DFT results

Formula & System & Theory & Remark & Ga 2p3/2 BE (vs. E$_{vac}$ of the adsorbate-free surface, one-point calibration to experiment) [eV] \\
\hline
bare (010) β-Ga$_{2}$O$_{3}$ & surface Ga atom (bonded to 3 O, and to F of the adsorbate; 0.1 Å below the adsorbate-free surface's top heavy atom) beside reacted hexafluorobutadiene (split into F (on Ga) and C4F5 (on Ga and O)), at a coverage of 0.73/nm² & r²SCAN ΔSCF on r²SCAN+rVV10 geometries & its lab check passed, but had no case like this; the surface is metastable, as it has a lower form; its calibration, in a metal, may not carry over; other products may be lower & 1123.17 \\